Computed values

α-AlF₃(01-12) at the pentacoordinated surface site, reaction Al(NH2)* + F* + NH3(g) → Al(NH2)2* + HF(g) at a top Al atom (originally bonded to 5 F), cell area 1.92 nm² by HSE06-D3(BJ)//r2SCAN+rVV10 (remark: not checked against measurements) → energy change on ligand uptake 0.95 eV
unmodified (10-10) surface of B4-type (wurtzite) ZnO, reaction Zn* + iPrOH(g) → Zn(OiPr)* + H* (on O) at a top Zn atom (originally bonded to 3 O), cell area 1.34 nm² by r2SCAN+rVV10 (remark: not checked against measurements) → energy change on ligand uptake -1.49 eV
amorphous Al2O3 with 7.2 F per nm², reaction Al* + F* + CH4(g) → Al(CH3)* + HF(g) at a top Al atom (originally bonded to 2 O and 2 F), 1.11 nm² cell by r2SCAN+rVV10 (remark: not checked against measurements; one patch of a glass that a learned potential made; the surface is metastable, as it has a lower form) → energy change on ligand uptake 1.91 eV
(100) surface of β-ZrF₄, reaction Zr(HCOO)3* + F* + HCOOH(g) → Zr(HCOO)4* + HF(g) at a top Zr atom (originally bonded to 6 F), cell area 1.54 nm² by rev-vdW-DF2//r2SCAN+rVV10 (remark: not checked against measurements; a state may be metastable) → energy change on ligand uptake 0.69 eV
bare amorphous HfO₂ surface, reaction Hf(HCOO)3* + HCOOH(g) → Hf(HCOO)4* + H* (on O) at a top Hf atom (originally bonded to 5 O), cell area 1.19 nm² by rev-vdW-DF2//r2SCAN+rVV10 (remark: not checked against measurements; a state may be metastable; one patch of a glass that a learned potential made) → energy change on ligand uptake -1.18 eV
(10-14) NiCl₂, reaction NiH* + Cl* + H2(g) → NiH2* + HCl(g) at a top Ni atom (originally bonded to 5 Cl), cell area 1.44 nm² by HSE06-D3(BJ)//r2SCAN+rVV10 (remark: not checked against measurements; a state may be metastable; includes a rearrangement of the surface) → energy change on ligand uptake 1.51 eV
fluorinated (010)-oriented beta-phase Ga₂O₃, fluorine areal density 11.6×10¹⁴ cm⁻², reaction Ga(HCOO)2* + F* + HCOOH(g) → Ga(HCOO)3* + HF(g) at a top Ga atom (originally bonded to 3 F and 2 O), cell area 1.37 nm² by ωB97M-V//r2SCAN+rVV10 (remark: not checked against measurements; a state may be metastable; the surface is metastable, as it has a lower form) → energy change on ligand uptake 0.10 eV
GaF3(01-12) at its fivefold site, reaction Ga* + F* + HI(g) → GaI* + HF(g) at a top Ga atom (originally bonded to 5 F), 2.01 nm² cell by ωB97M-V//r2SCAN+rVV10 (remark: not checked against measurements; a state may be metastable) → energy change on ligand uptake -0.36 eV